{"formula": "ZrO2", "sg": "Pca21", "xc": "r2SCAN", "energy relative to the fluorite structure [meV/atom]": -38.91}
{"formula": "monoclinic HfO₂", "sg": "No. 14", "xc": "r2SCAN+rVV10", "remark": "doubtful: it includes the strain energy of another functional's geometry", "energy relative to the fluorite structure [meV/atom]": -73.70}
{"formula": "CeO₂", "sg": "No. 141", "xc": "CHGNet 0.3.0 (machine-learned potential)", "energy relative to the fluorite structure [meV/atom]": 107.3}